{"compound": "RuAl(110) (clean surface)", "system": "surface Ru atom (bonded to 6 Al and 4 Ru, and to C and Al of the adsorbate; 0.2 Å above the adsorbate-free surface's top heavy atom) beside intact adsorbed AlEt3, coverage 1.00 per nm²", "method": "r2SCAN ΔSCF on r2SCAN+rVV10 geometries", "remark": "its lab check passed, but had no case like this", "core-level Ru 3d5/2 binding-energy shift (relative to the substrate's own line) [eV]": 0.26, "initial-state part of the Ru 3d5/2 shift (relative to the substrate's own line) [eV]": 0.24, "final-state (screening) part of the Ru 3d5/2 shift (relative to the substrate's own line) [eV]": 0.02}
{"compound": "0.25 ML O(hcp)/Ru(0001)-(2×2)", "system": "Ru atom (bonded to 7 C, and to 3 Ru of the surface) of intact adsorbed tricarbonyl(1,3-cyclohexadiene)ruthenium, coverage 0.99 per nm²", "method": "RPBE ΔSCF on r2SCAN+rVV10 geometries", "remark": "not checked against measurements; less sure for a transition metal in a compound", "core-level Ru 3d5/2 binding-energy shift (relative to Ru bonded to 7 C in gaseous Ru(chd)(CO)3, after adding the adsorbate-free surface's work function) [eV]": -1.52}